Calculated properties

Task: estimate the r2SCAN meta-GGA result for Al₂SiB₂ (Pnma).
Answer: modulus of rigidity 125 GPa and Young's modulus of elasticity 287 GPa

Q: What does r2SCAN meta-GGA give for WLuLaB₆ (Pbam)?
A: The modulus of rigidity is 174 GPa and the Young's modulus of elasticity is 406 GPa.

Q: What does r2SCAN meta-GGA give for Ba2BiAlS5 (Pnma)?
A: The modulus of rigidity is 20 GPa and the Young's modulus of elasticity is 49 GPa.

Q: What does r2SCAN meta-GGA give for W₆Nb₈O₇ (P4/mmm)?
A: The modulus of rigidity is 132 GPa and the Young's modulus of elasticity is 339 GPa.

Task: estimate the r2SCAN meta-GGA result for Tc₂VTi (P4/mmm).
Answer: modulus of rigidity 99 GPa and Young's modulus of elasticity 260 GPa

Task: estimate the r2SCAN meta-GGA result for Y4Cu2Cd3 (P2/m).
Answer: modulus of rigidity 26 GPa and Young's modulus of elasticity 68 GPa

Q: What does r2SCAN+rVV10 give for ordered MoTe₁.₂₅Se₀.₇₅ (Cm)?
A: The modulus of rigidity is 27 GPa and the Young's modulus of elasticity is 66 GPa.

Q: What does r2SCAN meta-GGA give for Y2MoRu3 (R-3m)?
A: The modulus of rigidity is 47 GPa and the Young's modulus of elasticity is 130 GPa.

Q: What does r2SCAN meta-GGA give for Ti5Pt3 (P63/mcm)?
A: The modulus of rigidity is 73 GPa and the Young's modulus of elasticity is 192 GPa.

Q: What does r2SCAN+rVV10 give for Rb3Cu5Se5 (Imm2)?
A: The modulus of rigidity is 13 GPa and the Young's modulus of elasticity is 34 GPa.

Q: What does r2SCAN+rVV10 give for In₂LiPTe₂ (I4̄m2)?
A: The modulus of rigidity is 16 GPa and the Young's modulus of elasticity is 41 GPa.

Q: What does DFT (PBEsol) give for TiNd₂O₅ (P2₁/c)?
A: The modulus of rigidity is 28 GPa and the Young's modulus of elasticity is 74 GPa.

Task: estimate the r2SCAN meta-GGA result for Be₂AcLaO₅ (Cc).
Answer: modulus of rigidity 79 GPa and Young's modulus of elasticity 200 GPa

Q: What does r2SCAN+rVV10 give for Ge₄Te₅ (P3̄m1)?
A: The modulus of rigidity is 16 GPa and the Young's modulus of elasticity is 41 GPa.

Task: estimate the r2SCAN+U result for VO₂H (Pc).
Answer: modulus of rigidity 95 GPa and Young's modulus of elasticity 237 GPa

Q: What does r2SCAN+U give for TiMnGeO₅ (P1̄)?
A: The modulus of rigidity is 52 GPa and the Young's modulus of elasticity is 135 GPa.

Q: What does r2SCAN meta-GGA give for Ti₄CN₃ (R3̄m)?
A: The modulus of rigidity is 205 GPa and the Young's modulus of elasticity is 498 GPa.

Task: estimate the r2SCAN+rVV10 result for SnZn₂Co (P4₂/mnm).
Answer: modulus of rigidity 52 GPa and Young's modulus of elasticity 134 GPa

Q: What does r2SCAN+U+rVV10 give for CaTiCl6 (R-3)?
A: The modulus of rigidity is 16 GPa and the Young's modulus of elasticity is 39 GPa.

Task: estimate the r2SCAN meta-GGA result for ZrScB₂N (R3m).
Answer: modulus of rigidity 195 GPa and Young's modulus of elasticity 453 GPa

Task: estimate the r2SCAN+U result for K15NaNi8O16 (Cm).
Answer: modulus of rigidity 17 GPa and Young's modulus of elasticity 43 GPa

Q: What does r2SCAN meta-GGA give for pyrite FeS₂ (Pa3̄)?
A: The modulus of rigidity is 145 GPa and the Young's modulus of elasticity is 331 GPa.
Experimentally, it has a shear modulus of 125.7 GPa (pyrite, 298 K, isotropic average) and a Young's modulus of 299.9 GPa (pyrite).

Q: What does r2SCAN meta-GGA give for Mg2ScNbO6 (R3)?
A: The modulus of rigidity is 89 GPa and the Young's modulus of elasticity is 228 GPa.

Task: estimate the r2SCAN+U+rVV10 result for CuNi3O4 (I4/mcm).
Answer: modulus of rigidity 93 GPa and Young's modulus of elasticity 243 GPa

Task: estimate the r2SCAN meta-GGA result for BeNaP (P4/nmm).
Answer: modulus of rigidity 41 GPa and Young's modulus of elasticity 98 GPa

Task: estimate the r2SCAN+rVV10 result for V₂ZnK₂O₇ (P4̄2₁m).
Answer: modulus of rigidity 21 GPa and Young's modulus of elasticity 53 GPa

Q: What does r2SCAN meta-GGA give for Zn₆NbLi (Fm3̄m)?
A: The modulus of rigidity is 45.7 GPa and the Young's modulus of elasticity is 119 GPa.

Task: estimate the r2SCAN meta-GGA result for Mo₃C₂ (Fddd).
Answer: modulus of rigidity 160 GPa and Young's modulus of elasticity 401 GPa

Q: What does r2SCAN meta-GGA give for Fe₂SrO₄ (P2₁)?
A: The modulus of rigidity is 31 GPa and the Young's modulus of elasticity is 80 GPa.

Task: estimate the r2SCAN meta-GGA result for NaLaSn₂P₄S₁₂ (P1).
Answer: modulus of rigidity 14 GPa and Young's modulus of elasticity 36 GPa

Q: What does r2SCAN+D4 give for orthorhombic GeS (Pnma)?
A: The modulus of rigidity is 20 GPa and the Young's modulus of elasticity is 48 GPa.

Task: estimate the r2SCAN+U result for V₂LiO₂F (P3̄m1).
Answer: modulus of rigidity 25 GPa and Young's modulus of elasticity 68 GPa